Simulation summary

K2Er2B2SeO10 (P21/c, no. 14) | r2SCAN with the gap of HSE06, with independent particles | thin-film extinction coefficient (k) at λ = 193 nm: 0.12 | refractive index n of the film at 193 nm: 1.87
nickel indium antimonide (Ni4InSb) (Cmcm, no. 63) | r2SCAN meta-GGA | shear modulus: 69 GPa | Young's modulus E: 181 GPa
Ta6Nb5Rh (Immm), (011) surface | DFT (PBEsol) | γ_surf: 2.86 J/m²
Zn3BeS4 (R3m) | DD-r2SCANH with spin-orbit coupling | theoretical bandgap energy: 4.43 eV
gadolinium rhenium oxide (Gd2ReO5) (P4/n, no. 85) | r2SCAN meta-GGA | maximum local magnetic moment: 6.85 Bohr magnetons | net magnetization: 0.00 T | energy gain of the FM state over the most stable alternative spin configuration: -2 meV per magnetic atom
AgPtO2 (P2/m), temperature: 300, mass of: Ag, mass: 27.0 | Boltzmann equation in r2SCAN, with Ag's mass set to 27 | r2SCAN Boltzmann-transport lattice thermal conductivity κ_lat at 300 K, averaged over x, y and z, with the mass of one element artificially changed: 9.33 W/m·K | lattice thermal conductivity along the most conductive direction at 300 K (BTE, r2SCAN, atomic mass of one element changed): 14.42 W/m·K | r2SCAN BTE phonon thermal conductivity κ_ph in the direction of poorest heat conduction at 300 K, with one element assigned a different mass: 3.42 W/m·K | lattice thermal conductivity anisotropy κ_max/κ_min at 300 K with one element's mass changed (BTE, r2SCAN): 4.21 | κ_lat (avg., isotopically pure, 300 K, r2SCAN-BTE, mass of one element modified): 9.38 W/m·K | mean fractional linewidth ⟨Γ/ω⟩ at T = 300 K from the phonon BTE (r2SCAN, one element assigned a different mass): 3.25 %
Cu2Mg(PO4)2 (P21/c, no. 14) | r2SCAN+U | wavenumber of the most intense infrared absorption band: 1077 cm^-1 | IR intensity of the strongest mode: 2152 km/mol per formula unit | volume-normalised total infrared band strength: 53.41 km/mol per Å³ | fraction of the total IR intensity in the strongest line: 26 % | frequency of the highest optical mode at q = 0 neglecting LO–TO splitting: 1129 cm^-1
calcium gallium nitride (Ca3Ga2N4) (C2/c, no. 15) | HSE06 hybrid DFT | magnetic moment: 0.00 μB per atom
sodium zinc aluminum sulfide (NaZn2AlS4) (Pmn21, no. 31) | r2SCAN+rVV10 | theoretical bandgap energy: 3.17 eV
MgBi2 (C2/m) | r2SCAN+rVV10 | V/N: 28.6 Å^3/atom
HgC4F6 (P-1, no. 2), (01-2) surface | r2SCAN+rVV10 | γ_surf: 0.19 J/m²
MnB (Cmcm), (111) surface | r2SCAN meta-GGA | γ_surf: 2.39 J/m²
chalcopyrite copper aluminium disulphide (I-42d, no. 122) | DFT-LDA | magnetic moment: 0.00 μB per atom
intermetallic VWNi6 (P4/mmm, no. 123) | r2SCAN meta-GGA | density: 10.86 g/cm3 | signed distance to the hull of all other phases (positive above): 11 meV per atom | cohesive energy of the solid: 5.19 eV atom⁻¹ | DOS at E_F: 0.54 per eV per atom
LiYF4 (I41/a), no spin | r2SCAN+U | theoretical E_g (direct): 8.96 eV; vs measured: LiYF4 (scheelite, I41/a): band gap 10.3 eV (single crystal)
double perovskite La2FeCrO6 (P21/c, no. 14) | r2SCAN+U, with HSE06's ε∞ | static ε_r: 26.8
zincblende cadmium monosulfide | HSE06 hybrid DFT | theoretical E_g (direct): 2.11 eV | theoretical band-gap energy (incl. SOC): 2.08 eV; vs measured: band gap 2.4 eV (zincblende, 300 K, direct), band gap 2.4 eV (sphalerite)
titanium niobium nitride (Ti3NbN4) (Pm-3m, no. 221) | r2SCAN meta-GGA | V/N: 9.8 Å^3/atom
titanium oxide (Ti3O2) (R-3c, no. 167) | r2SCAN meta-GGA | density: 5.25 g/cm3 | signed distance to the hull of all other phases (positive above): 55 meV per atom | cohesive energy of the solid: 6.21 eV atom⁻¹ | DOS at E_F: 0.25 per eV per atom
K5NaNi5(P2O7)4 (P1, no. 1) | r2SCAN+U | E_f: -2.31 eV atom⁻¹
cubic sodium wolframate | Boltzmann equation in the hybrid HSE06 | relative coherence contribution to the lattice thermal conductivity at 300 K (BTE, HSE06): 16.43 % | κ_L,max/κ_L,min at 300 K (HSE06, BTE): 1.00 | κ_L along the lowest-κ_L direction (HSE06, 300 K): 1.74 W/m·K | mode-averaged relative phonon linewidth ⟨Γ/ω⟩ (HSE06 + BTE, 300 K): 4.09 % | average lattice thermal conductivity at 300 K from the Boltzmann transport equation (HSE06): 1.74 W/m·K
CuHg2BSe4 (I-42m, no. 121), (211) surface | r2SCAN+rVV10 | γ_surf: 0.42 J/m²
zirconium oxide (Zr2O) (P312, no. 149) | r2SCAN meta-GGA | r2SCAN square-wire resistivity ρ (w = 8 nm, T = 300 K, any SOC correction included): 64.8 micro-ohm cm | electron transport relaxation time τ_tr at 300 K (Drude model, r2SCAN, incl. any SOC correction): 9.0 fs | electrical resistivity due to phonon scattering at 77 K in the Ziman approximation, using r2SCAN with any correction for spin-orbit interaction: 15.66 micro-ohm cm | unscreened plasma frequency (r2SCAN, spin-orbit corrected where applicable): 2.13 eV | relative increase in electron-phonon resistivity with temperature at 300 K in r²SCAN (spin-orbit correction included, if any): 0.384 % per K | ρ_max/ρ_min over directions (r2SCAN, SOC-corrected where applicable): 5.64
Ta2NiAs (P21/m), (001) surface, no spin | r2SCAN+rVV10 | work function φ: 3.58 eV